Simulation summary

| Crystal | Space group | System | Functional | Remark | Result |
|---|---|---|---|---|---|
| Ti2W | #164 | Ta-on-Ti substitution, substituted fraction x = 1/36 | HSE06 hybrid DFT | doubtful: the cell isn't fully relaxed | ΔE_sub -0.29 eV |
| ZrPtGe | #62 | (0 0 1) facet, film thickness 11.5 Å | r²SCAN+SOC | - | surface energy σ 2.18 J/m² |
| thorium(IV) chloride | #88 | - | HISS+SOC | - | calculated band gap 6.08 eV |
| δ-Pd2Al3 | - | - | MVS | - | near-Fermi-level density of states (DOS, window half-width ≈ 0.4 eV) 0.224 states/eV per atom |